{"formula": "monoclinic Rb3Ce2AcTe6", "sg": "C2/m", "xc": "r2SCAN+rVV10", "conduction-band density-of-states effective mass [mₑ]": 23, "conduction-band effective DOS at 300 K [cm^-3]": 2.8e+21, "energy separation to the next conduction band of the same spin [eV]": 0.00, "DOS effective mass m*_DOS (holes) [mₑ]": 28, "valence band effective density of states N_v at 300 K [cm^-3]": 3.8e+21, "energy offset ΔE to the next same-spin valence band [eV]": 0.82}